HSE run on (101̄0) Zr₄CN₃ surface in P3̄m1, 13.8 Å thick film finished: calculated band gap = 0.00 eV